Calculated properties

ZnSe, As_Se, charge -1, no free-carrier scattering, 1e20 defects/cm³, 300 K, relaxation-time approximation
functional: PBEsol (partly with r²SCAN force constants) + T-matrix and Boltzmann transport
remark: the same calculation in r2SCAN missed its lab check on dopants that give free carriers; the defect's scattering is probably a little low; the change in the bonds probably reaches beyond the atoms calculated
cut-off frequency below which phonon modes account for 50% of the lattice heat conduction: 1.2 THz
phonon mean free path Λ corresponding to a normalized cumulative thermal conductivity of 50%: 190 nm